Calculated properties

RPBE ΔSCF on r²SCAN+rVV10 geometries gives a surface Mo atom (bonded to 10 Mo, and to Ru of the adsorbate; 0.1 Å above the adsorbate-free surface's top heavy atom) beside intact adsorbed (2,4-dimethylpentadienyl)(ethylcyclopentadienyl)ruthenium on clean Mo(110) (0.89 nm⁻² coverage) (remark: its lab check passed, but had no case like this; partly dissociated, with a bond stretched by over 18%) a core-level Mo 3d5/2 binding energy (from the Fermi level, calibrated to one measured line) of 227.72 eV and a core-level Mo 3d5/2 binding-energy shift (relative to the substrate's own line) of -0.18 eV.